First-principles data

Compound  Space group  Method  Result
tetragonal Co$_2$InSbTa$_2$  I-42d  r2SCAN  m$_e$* in the ab plane 1.2 m₀; conduction-band effective mass along c 1.3 m₀
rhombohedral Cl$_8$KRbV$_2$  R-3  r2SCAN+U+rVV10  m$_e$* in the ab plane 16 m₀; conduction-band effective mass along c 17 m₀
monoclinic AgAuBr$_2$Cl$_2$  C2/c  r2SCAN+rVV10  electron effective mass m$_e$* at 3° from a 0.64 m₀; electron effective mass m$_e$* at 3° from the (001) normal 0.89 m₀; electron effective mass along b 4.0 m₀
rhombohedral O$_8$Pd$_4$Sr  R-3m  r2SCAN  m$_e$* in the ab plane 4.0 m₀; conduction-band effective mass along c 17 m₀
C13H8Cl2N6O2  P-1  r2SCAN+rVV10  m$_e$* at 3° from b 6.1 m₀; electron effective mass m$_e$* at 2° from a 14 m₀
monoclinic I$_2$PaTe  Cm  r2SCAN+rVV10  electron effective mass along a 7.5 m₀; electron effective mass along b 7.8 m₀
Li4PoO4  Cmcm  r2SCAN  conduction-band effective mass along c 0.58 m₀; electron effective mass along a 2.4 m₀; electron effective mass along b 2.5 m₀
C6H4BCl3N2Se  C2/m  r2SCAN+rVV10  electron effective mass m$_e$* at 19° from the (001) normal 1.4 m₀; electron effective mass along b 9.0 m₀; electron effective mass m$_e$* at 19° from a 12 m₀
CsPbNbS4  P21/m  r2SCAN+rVV10  electron effective mass along b 1.9 m₀; electron effective mass m$_e$* at 6° from a 2.0 m₀; electron effective mass m$_e$* at 6° from the (001) normal 19 m₀
hexagonal elpasolite Cs2NaAlF6  R-3m  r2SCAN  m$_e$* in the ab plane 0.49 m₀; conduction-band effective mass along c 0.47 m₀
Rb2KMnF6  I4/m  r2SCAN+U  m$_e$* in the ab plane 8.1 m₀
triclinic Sr$_2$Sn(Se$_4$)(OH)$_6$·6H$_2$O  P-1  r2SCAN+rVV10  electron effective mass m$_e$* at 2° from a 0.20 m₀; effective electron mass at 13° to the b* axis 0.96 m₀
triclinic C$_7$H$_5$NO$_4$  P-1  r2SCAN+rVV10  effective electron mass at 19° to the [1−11] direction 2.2 m₀; effective electron mass at 10° to the [110] direction 3.9 m₀; effective electron mass at 19° to the [10−1] direction 8.5 m₀
hexagonal CsNpSe$_2$  P6$_3$/mmc  r2SCAN+rVV10  m$_e$* in the ab plane 0.40 m₀; conduction-band effective mass along c 0.59 m₀
monoclinic Cs$_2$Se$_4$SrU  P2/m  r2SCAN+rVV10  electron effective mass along b 2.8 m₀; conduction-band effective mass along c 13 m₀
monoclinic Ho$_2$NdRb$_3$Te$_6$  C2/m  r2SCAN+rVV10  electron effective mass along b 0.42 m₀; electron effective mass along a 0.42 m₀; effective electron mass along c* 0.72 m₀
orthorhombic Fr$_2$MnPo$_2$  Ibam  r2SCAN+rVV10  conduction-band effective mass along c 0.21 m₀; electron effective mass along a 0.22 m₀; electron effective mass along b 0.22 m₀
monoclinic IrLi$_2$Na$_2$O$_4$  C2/m  r2SCAN  electron effective mass along b 1.0 m₀; electron effective mass m$_e$* at 16° from the (001) normal 2.7 m₀; electron effective mass m$_e$* at 16° from a 9.8 m₀
triclinic C$_{16}$H$_{14}$N$_2$O$_5$  P-1  r2SCAN+rVV10  effective electron mass at 10° to the [101] direction 4.1 m₀; effective electron mass at 20° to the [11−1] direction 7.0 m₀; effective electron mass at 16° to the [1−10] direction 16 m₀
orthorhombic Cl$_4$CsCuNa$_2$  Cmcm  r2SCAN+rVV10  electron effective mass along a 0.37 m₀; conduction-band effective mass along c 0.45 m₀; electron effective mass along b 0.45 m₀
rhombohedral Er$_3$Li$_4$Se$_8$Sm  R-3m  r2SCAN  m$_e$* in the ab plane 0.44 m₀; conduction-band effective mass along c 0.60 m₀
trigonal C$_{12}$F$_{18}$InK$_3$O$_{12}$  P-3  r2SCAN  m$_e$* in the ab plane 34 m₀
tetragonal F$_6$MgMnV  P4$_2$nm  r2SCAN+U  m$_e$* in the ab plane 0.57 m₀; conduction-band effective mass along c 0.54 m₀
Cs3LiP2O7  C2221  r2SCAN  conduction-band effective mass along c 0.45 m₀; electron effective mass along a 0.45 m₀; electron effective mass along b 0.51 m₀
monoclinic Ca$_2$Cl$_9$CuRb$_3$  C2/m  r2SCAN+rVV10  effective electron mass at 26° to the [101] direction 5.7 m₀; electron effective mass along b 6.0 m₀; effective electron mass at 6° to the [10−1] direction 13 m₀
orthorhombic CEu$_2$O$_5$  Cmcm  r2SCAN  conduction-band effective mass along c 8.3 m₀; electron effective mass along b 10 m₀; electron effective mass along a 15 m₀
NaGeSbO5  C2/c  r2SCAN  effective electron mass along c* 0.37 m₀; electron effective mass along b 0.37 m₀; electron effective mass along a 0.41 m₀
orthorhombic AgBr$_5$K$_2$Mg  Cmc2$_1$  r2SCAN+rVV10  electron effective mass along a 0.33 m₀; electron effective mass along b 0.43 m₀; conduction-band effective mass along c 0.45 m₀
Cs2ZnSe2  Ibam  r2SCAN+rVV10  conduction-band effective mass along c 0.24 m₀; electron effective mass along a 0.28 m₀; electron effective mass along b 0.28 m₀
K3VO4  I-42m  r2SCAN  m$_e$* in the ab plane 1.6 m₀; conduction-band effective mass along c 1.7 m₀
RbKOsCl6  P312  r2SCAN+rVV10  m$_e$* in the ab plane 18 m₀
orthorhombic FrRbSb$_3$  Fmmm  r2SCAN+rVV10  electron effective mass along a 0.23 m₀; electron effective mass along b 2.3 m₀; conduction-band effective mass along c 2.3 m₀